Computed values

Formula  Symmetry  Case  Method  Remark  Result
BaMgO₆SrTe  Cm, monoclinic  -  SevenNet-0 (machine-learned potential)  -  volume per atom 13.5 Å^3/atom
OPtSc₃  Pm3̄m, cubic  -  SCAN  -  enthalpy of formation -1.99 eV/atom
ordered Mg₀.₂₅Zn₀.₇₅Te  P4̄3m, cubic  -1.5% biaxial strain in the (110) plane  r2SCAN  -  volume per atom 29.3 Å^3/atom
Ge₃Ni₄Ti  Im3̄m, cubic  -  PET-OMat-S (machine-learned potential)  without LO-TO splitting  highest Γ-point phonon frequency 242 cm^-1
ordered Ni₂Sn₀.₅Si₀.₅O₄  F4̄3m, cubic  at 8 GPa  HSE06  -  softest optical mode frequency at q = 0 (negative if unstable) 154.1 cm^-1
HgSeTe₂Zn₂  Imm2, orthorhombic  -0.5% uniaxial strain along [010]  r2SCAN  -  E_strain 0.133 meV atom⁻¹; σ_uniaxial (tensile > 0) -0.297 GPa
Ca₄Se₅Sr₂Te  C2, monoclinic  -  r2SCAN+D3(BJ)  doubtful: it includes the strain energy of another functional's geometry  enthalpy of formation -2.29 eV/atom
AgLi₃  Cmmm, orthorhombic  -  rev-vdW-DF2  -  DOS within ~0.2 eV of EF 0.401 states/eV per atom; average Fermi velocity 7.272 10⁵ m/s
I₆InPbSc  P312, trigonal  -  PBEsol  -  mean electronic dielectric constant ε∞ 6.210; directionally averaged long-wavelength refractive index 2.492
CdLiPSe₄  I4̄, tetragonal  -  BEEF-vdW  -  hole effective mass (harmonic mean over directions) 0.876 m_e
NiV₂  P3̄m1, trigonal  -  MS2  -  DOS within ~0.2 eV of EF 1.382 states/eV per atom
HfLaO₆Sb  P312, trigonal  -  r2SCAN  without LO-TO splitting  highest Γ-point phonon frequency 660 cm^-1
InGaN2  P-4m2  -  r2SCAN  -  volume per atom 13.4 Å^3/atom
As₂Ru₃  P3̄m1, trigonal  -  optB86b-vdW  -  volume per atom 15.4 Å^3/atom
AlMoTi₂  Fm3̄m, cubic  -  PBEsol  -  elastic stiffness c44 49.28 GPa; Poisson's ratio from the Hill-averaged bulk and shear moduli 0.370; polycrystalline P-wave velocity 6.152 km s⁻¹; transverse sound velocity vt of the polycrystalline aggregate 2.798 km s⁻¹; Debye temperature from elastic wave velocities 376.2 K
O₈Sn₃Ti  Immm, orthorhombic  -  HSE06  -  enthalpy of formation -2.04 eV/atom